Computed values

tetragonal ordered Sn0.5Si0.5O2 [I41/amd, tetragonal] | DFT-HSE06 | computed smallest direct gap 4.136 eV